Compound; Symmetry; Case; Functional; Result
MnSiP₅; Cm, #8; -; GGA-PBEsol; B_0 143 GPa
ordered InAs₀.₆P₀.₄; R3m, #160; -; r2SCAN+rVV10; "mass density 5.29 g/cm^3; ΔE vs. competing phases 6 meV atom⁻¹; cohesive energy E_c 3.30 eV/atom"
ScVN2; P63/mmc; -; r2SCAN meta-GGA; enthalpy of formation -1.7 eV/atom
La₆MoO₁₂; R-3, #148; -; HSE06 hybrid DFT; "calculated minimum vertical gap between the valence and conduction bands 3.93 eV; mass density 6.18 g/cm^3; ΔE vs. competing phases 17 meV atom⁻¹"
Re₂AgB₃; P-3m1, #164; gap: HSE06, wavelength: 193, period: 100, width: 30, height: 150; r2SCAN+rVV10, with independent particles; "film RI at 193 nm 2.02; optical constant k of the film at 193 nm 2.14"
MoGeAs; Cm; temperature: 300; Boltzmann equation in PET-MAD, on a structure that the potential relaxed and DFT didn't; "proportion of lattice thermal conductivity due to interband phonon tunnelling at 300 K (Boltzmann transport, machine-learned interatomic potential) 0.68 %; four-phonon scattering fraction for heat-carrying phonons at 300 K (BTE, MLIP) 4.5 %; MLIP-BTE mean free path Λ_50 at 50% thermal conductivity accumulation at 300 K 45.0 nm; κ_lat (a axis, 300 K, MLIP-BTE) 11.79 W/m-K; bb component of the lattice thermal conductivity tensor at 300 K (BTE with MLIP force constants) 12.42 W/m-K; κ_ph ∥ c (300 K, BTE, ML potential) 12.54 W/m-K"
CuAgP4; P-1; -; r2SCAN meta-GGA; net magnetization 0.0 μB/atom
Hf₂S; P6₃/mmc, #194; -; r2SCAN meta-GGA; V/N 19 Å³/atom
Sc₆ZrN₇; I4/mmm, #139; -; r2SCAN meta-GGA; "mass density 4.75 g/cm^3; ΔE vs. competing phases 11 meV atom⁻¹; cohesive energy E_c 6.70 eV/atom; D(E_F) 0.11 per eV per atom"
KCu₃S₂; P-3m1, #164; -; r2SCAN+rVV10; B_0 24 GPa
V₃Cr₃GaGe; Ia-3, #206; -; r2SCAN meta-GGA; "maximum magnetic moment on an individual atom 2.16 μB; spontaneous magnetization 0.23 T; magnitude of the spin polarisation P at the Fermi energy 23 %"
Sc₃O₄; Pm-3m, #221; -; r2SCAN meta-GGA; net magnetization 0.0 μB/atom